DFT results

[PBE+D3(BJ)] HgSbS3 (P-1): hole mass (harmonic mean over directions) = 0.530 m_e
[r2SCAN] RbKSe3 (Cm, no. 8): hole mass (harmonic mean over directions) = 1.309 m_e
[PBE] HfGeSi4N8 (Pm, no. 6): hole mass (harmonic mean over directions) = 1.313 m_e
[rev-vdW-DF2] rhombohedral dibismuth tritelluride (R-3m, no. 166), ultrathin sheet, 1-layer: hole mass (harmonic mean over directions) = 0.553 m_e
[PBE] yttrium orthoniobate (P21, no. 4): hole mass (harmonic mean over directions) = 1.998 m_e
[rev-vdW-DF2] ordered Hf0.4Zr0.2Ti0.4S2 (C2, no. 5), ultrathin sheet, 1-layer: hole mass (harmonic mean over directions) = 0.210 m_e
[LDA+U] ordered MgHf0.5Zr0.5TiO5 (Cm, no. 8): hole mass (harmonic mean over directions) = 2.901 m_e
[LDA] ordered KAl0.5In0.5Te2 (I-42m, no. 121): hole mass (harmonic mean over directions) = 0.564 m_e, energy of mixing from KInTe2 and KAlTe2 in the I4/mcm structure = 3.104 meV/atom
[PBE+D3(BJ)] Ge2CO2 (I-4m2), sheet, 1 layer (remark: doubtful): hole mass (harmonic mean over directions) = 0.660 m_e
[r²SCAN+rVV10] 2H-molybdenum(IV) telluride (remark: doubtful: two programs disagree under rev-vdW-DF2): hole mass (harmonic mean over directions) = 1.358 m_e
[LAK] Al4As3P (P-43m): hole mass (harmonic mean over directions) = 0.305 m_e, shear modulus (Hill average) = 50.35 GPa, Young's modulus (Hill average) = 124.3 GPa, highest zone-centre vibration of the computed cell = 405.3 cm⁻¹, energy of mixing from AlAs and AlP in the F-43m structure = 7.232 meV/atom, Poisson's ratio (Hill average) = 0.234
[GLLB-SC] ordered In0.5Al0.25Ga0.25N (Pm, no. 6): hole mass (harmonic mean over directions) = 0.472 m_e
[revTPSS] H4MnO2BrCl (Cm, no. 8) (remark: not the ground state; doubtful): hole mass (harmonic mean over directions) = 1.859 m_e
[PBE+D3(BJ)] Zr2N2ClBr (R3m): hole mass (harmonic mean over directions) = 0.983 m_e, shear modulus (Hill average) = 24.64 GPa, Young's modulus (Hill average) = 63.98 GPa, elastic constant C11 = 168.5 GPa, elastic constant C12 = 74.35 GPa
[r²SCAN+rVV10] SnPtS2Se2 (P2/m), sheet, 3 layers (remark: doubtful): hole mass (harmonic mean over directions) = 0.952 m_e
[PBE+D3(BJ)] γ-indium(II) selenide (R3m, no. 160), ultrathin sheet, 2-layer: hole mass (harmonic mean over directions) = 1.852 m_e
[rev-vdW-DF2] In2TeSe (Cm), sheet, 1 layer: hole mass (harmonic mean over directions) = 3.452 m_e
[PBEsol] Zn4Ge2SnSiN8 (P1): hole mass (harmonic mean over directions) = 0.499 m_e
[r2SCAN] mercury selenogallate (C2, no. 5): hole mass (harmonic mean over directions) = 0.294 m_e
[rev-vdW-DF2] Janus SnSSe (P3m1, no. 156), ultrathin sheet, 1-layer: hole mass (harmonic mean over directions) = 0.350 m_e
[PBE] La2O2Bi2Se3S, ultrathin sheet: hole mass (harmonic mean over directions) = 0.147 m_e
[PBE] ordered In0.2Al0.8P0.5As0.5 (Cm, no. 8): hole mass (harmonic mean over directions) = 0.424 m_e
[PBE+D3(BJ)] Hf2TiSnS8 (Cm): hole mass (harmonic mean over directions) = 0.643 m_e
[r²SCAN+D3(BJ)] ZrSn2S6 (C2/m, no. 12), ultrathin sheet, 1-layer: hole mass (harmonic mean over directions) = 0.406 m_e